{"formula": "InAl2BO6", "sg": "Pnma", "xc": "DFT-r2SCAN", "net magnetization [μ_B/atom]": 0.00}